With r²SCAN+U shifted to the HSE06 gap, we obtain for FeO6SbTi (space group No. 163) an energy at which direct absorption first reaches 1 per micrometre of 3.50 eV, a computed onset–gap separation (E_onset − E_gap) of 0.13 eV, an energy at which direct absorption first reaches 10 per micrometre of 3.60 eV, an optical absorption coefficient for vertical transitions at a wavelength of 589 nm of 0.00 per μm and an ideal solar conversion efficiency of a 0.5 micron thick PV cell without phonon-assisted absorption of 1.3 %.
With r2SCAN meta-GGA, we obtain for La2MgO6Pt (space group No. 148) a formation enthalpy of -2.7 eV/atom.
Calculations on Mn3Ni12Ta (space group No. 123) with r2SCAN meta-GGA yield a first-neighbor distance r(Mn–Ni) of 2.49 Å, a nearest-neighbour Ni–Ni distance of 2.51 Å and a first-neighbor distance r(Ta–Ni) of 2.53 Å.
Calculations on In2Pd2Sc (space group No. 166) with r2SCAN meta-GGA yield a nearest-neighbour Pd–Pd distance of 2.73 Å, a first-neighbor distance r(Pd–In) of 2.76 Å and a first-neighbor distance r(Sc–Pd) of 2.92 Å.
With r2SCAN meta-GGA, we obtain for As3Mo2P (space group No. 8) an interband ε2 averaged over 800–2500 nm of 18.
With r²SCAN+U, we obtain for Ba2NiMnClF7 (space group P21/m) a conduction-band effective mass along b of 11 mₑ, an effective electron mass at 5° to the ab-plane normal of 16 mₑ and an electron effective mass in a direction tilted 5 degrees from the a axis of 37 mₑ.
With r2SCAN meta-GGA, we obtain for AlCo2Cr (space group No. 123) a formation enthalpy of -0.2 eV/atom.
With r2SCAN meta-GGA, we obtain for Cs3NaO8 (space group No. 121) a nearest-neighbour O–O distance of 1.33 Å, a first-neighbor distance r(Na–O) of 2.30 Å and a first-neighbor distance r(Cs–O) of 3.04 Å.
Calculations on Ga3Ir2Sc3 (space group No. 189) with r2SCAN meta-GGA yield an imaginary part of the dielectric constant due to interband transitions at 3 eV of 13 and an imaginary part of the dielectric constant due to interband transitions at 5 eV of 8.4.
With r²SCAN shifted to the HSE06 gap, we obtain for Ag5Br2F3 (space group No. 12) a computed onset–gap separation (E_onset − E_gap) of 0.62 eV, an energy at which direct absorption first reaches 10 per micrometre of 3.76 eV, an optical absorption coefficient for vertical transitions at a wavelength of 589 nm of 1.0 per μm and an ideal solar conversion efficiency of a 0.5 micron thick PV cell without phonon-assisted absorption of 14.1 %.
With r²SCAN+U, we obtain for Na7O24Si4U5 (space group No. 2) a magnetization M of 0.0 μB/atom.
Calculations on Ca2Ir3NiSb4 (space group No. 115) with r2SCAN meta-GGA yield a first-neighbor distance r(Ir–Sb) of 2.59 Å, a first-neighbor distance r(Ni–Sb) of 2.61 Å and a first-neighbor distance r(Ca–Ni) of 3.39 Å.